Computed values

* NaCeP2Se6 (space group No. 14): HSE06 cell length a 12.664 Å, b lattice parameter 7.794 Å, c lattice constant 11.779 Å, unit-cell angle β 114.08 deg